Crystal; Symmetry; System; Method; Remark; Result
TiTaNbC₃ (110); I4mm; 4.4 Å film; GGA-PBE; -; "⟨dNN⟩ 2.146 Å; film thickness (nucleus to nucleus) 2.291 Å; shortest interatomic contact 2.137 Å"
hexagonal La₂O₂S (101̄1); P3̄m1; 6.2 Å film; r²SCAN; -; "⟨dNN⟩ 2.463 Å; film thickness (nucleus to nucleus) 4.519 Å; shortest interatomic contact 2.312 Å"
Ta; Im-3m; (001) surface, 8.3 Å film; GGA-PBE; -; "⟨dNN⟩ 2.784 Å; film thickness (nucleus to nucleus) 6.268 Å; shortest interatomic contact 2.757 Å"
ReSTe (001); F4̄3m; 5.0 Å film; GGA-PBEsol; -; "⟨dNN⟩ 2.445 Å; film thickness (nucleus to nucleus) 3.313 Å; shortest interatomic contact 2.297 Å"
In2SeS; R3m; sheet, 3 layers; PBE+D3(BJ); -; "⟨dNN⟩ 2.598 Å; vertical height h between the lowest and highest atoms 21.61 Å; average spacing between adjacent layers 8.169 Å"
WMo (001); P2₁/m; 10.4 Å film; GGA-PBE; -; "⟨dNN⟩ 2.621 Å; film thickness (nucleus to nucleus) 8.708 Å; shortest interatomic contact 2.549 Å"
FeNiB2; Pmn21; (100) surface, 6.1 Å film; GGA-PBE; doubtful; "⟨dNN⟩ 1.926 Å; film thickness (nucleus to nucleus) 4.659 Å; shortest interatomic contact 1.787 Å"
SnO₂ (010); Pbca; 4.8 Å film; GGA-PBEsol; -; "⟨dNN⟩ 1.978 Å; film thickness (nucleus to nucleus) 4.216 Å; shortest interatomic contact 1.965 Å"
PtPdSi (100); I4̄m2; 8.2 Å film; GGA-PBE; -; "⟨dNN⟩ 2.435 Å; film thickness (nucleus to nucleus) 6.078 Å; shortest interatomic contact 2.418 Å"
BaCaF₄ (112̄0); R3̄m; 8.3 Å film; GGA-PBEsol; -; "⟨dNN⟩ 2.347 Å; film thickness (nucleus to nucleus) 6.352 Å; shortest interatomic contact 2.249 Å"
MoSSe; P-3m1; sheet, 1 layer; PBE+D3(BJ); -; "⟨dNN⟩ 2.447 Å; vertical height h between the lowest and highest atoms 3.245 Å; a 3.217 Å"
ZnTe (112̄0); P6₄22; 7.8 Å film; GGA-PBEsol; -; "⟨dNN⟩ 2.593 Å; film thickness (nucleus to nucleus) 6.773 Å; shortest interatomic contact 2.528 Å"
L21 NbFe₂Al (110); -; 8.4 Å film; GGA-PBE; doubtful; "⟨dNN⟩ 2.487 Å; film thickness (nucleus to nucleus) 6.484 Å; shortest interatomic contact 2.429 Å"
Cd₂NF (112̄0); R3̄m; 3.5 Å film; GGA-PBEsol; -; "⟨dNN⟩ 2.210 Å; film thickness (nucleus to nucleus) 1.633 Å; shortest interatomic contact 2.181 Å"
PtCuAl4; P4/mmm; (101) surface, 6.7 Å film; GGA-PBEsol; -; "⟨dNN⟩ 2.455 Å; film thickness (nucleus to nucleus) 4.836 Å; shortest interatomic contact 2.438 Å"
GaAl₃; -; film with its surfaces parallel to the (100) planes, about 13 Å thick ({211} on the underlying cubic axes), with Si for the outermost Ga; GGA-PBE; -; "⟨dNN⟩ 2.753 Å; vertical height h between the lowest and highest atoms 11.82 Å; dNN between a substituted site and the rest of the film 2.662 Å"
TaNb₃O₈ (100); Cmmm; 10.4 Å film; GGA-PBEsol; -; "⟨dNN⟩ 1.953 Å; film thickness (nucleus to nucleus) 9.632 Å; shortest interatomic contact 1.859 Å"
SnSSe; P3m1; 2D form, 3 layers; PBE+D3(BJ); -; "⟨dNN⟩ 2.638 Å; vertical height h between the lowest and highest atoms 14.95 Å; average spacing between adjacent layers 5.936 Å"
CaCl₂; R3̄m; 2D form, 1 layer; rev-vdW-DF2; -; "⟨dNN⟩ 2.743 Å; vertical height h between the lowest and highest atoms 2.833 Å; a 4.069 Å"
PdAu (112̄0); R3̄m; 5.7 Å film; GGA-PBE; -; "⟨dNN⟩ 2.776 Å; film thickness (nucleus to nucleus) 4.190 Å; shortest interatomic contact 2.761 Å"
Ga₃ScAl₂N₆ (101̄0); P31m; 9.8 Å film; GGA-PBE; -; "⟨dNN⟩ 1.891 Å; film thickness (nucleus to nucleus) 8.328 Å; shortest interatomic contact 1.797 Å"
AgAl (112̄0); R3̄m; 7.3 Å film; GGA-PBEsol; -; "⟨dNN⟩ 2.716 Å; film thickness (nucleus to nucleus) 5.800 Å; shortest interatomic contact 2.690 Å"
delta′-Ti₂N (110); I4₁/amd; 7.3 Å film; GGA-PBEsol; -; "⟨dNN⟩ 1.986 Å; film thickness (nucleus to nucleus) 5.715 Å; shortest interatomic contact 1.914 Å"
CoNiSi4; P4/nmm; (100) surface, 7.6 Å film; GGA-PBE; -; "⟨dNN⟩ 2.316 Å; film thickness (nucleus to nucleus) 5.877 Å; shortest interatomic contact 2.270 Å"
gamma-MoNi₃ (100); -; 4.2 Å film; GGA-PBEsol; -; "⟨dNN⟩ 2.396 Å; film thickness (nucleus to nucleus) 2.156 Å; shortest interatomic contact 2.373 Å"
body-centered tetragonal ZnO (100); -; 5.5 Å film; GGA-PBEsol; -; "⟨dNN⟩ 1.867 Å; film thickness (nucleus to nucleus) 3.116 Å; shortest interatomic contact 1.852 Å"
Sn₃GeS₄Se₄; P3m1; 2D form, 2 layers; PBE+D3(BJ); -; "⟨dNN⟩ 2.564 Å; vertical height h between the lowest and highest atoms 9.013 Å; average spacing between adjacent layers 5.906 Å"
hexagonal GdCl₃ (0001); -; 8.1 Å film; GGA-PBE; -; "⟨dNN⟩ 2.713 Å; film thickness (nucleus to nucleus) 6.674 Å; shortest interatomic contact 2.686 Å"
karrooite (MgTi₂O₅); Cmcm; (001) face, 15.2 Å film; GGA-PBE; -; "⟨dNN⟩ 1.871 Å; film thickness (nucleus to nucleus) 14.15 Å; shortest interatomic contact 1.688 Å"
HgPbSTe (112̄0); R3m; 7.2 Å film; GGA-PBEsol; -; "⟨dNN⟩ 2.643 Å; film thickness (nucleus to nucleus) 5.113 Å; shortest interatomic contact 2.539 Å"
Al3N2P; Imm2; (100) surface, 10.0 Å film; GGA-PBE; -; "⟨dNN⟩ 1.947 Å; film thickness (nucleus to nucleus) 9.561 Å; shortest interatomic contact 1.808 Å"
Na₃Bi; -; film with its surfaces parallel to the (110) planes, about 13 Å thick, with Ag for the outermost Na; GGA-PBEsol; -; "⟨dNN⟩ 3.057 Å; vertical height h between the lowest and highest atoms 11.11 Å; dNN between a substituted site and the rest of the film 2.855 Å"